{"compound": "monoclinic Ir3Ni2", "space_group": "C2/m, No. 12", "method": "r2SCAN", "mean Ir-site bond distance (CN = 12) [Å]": 2.628}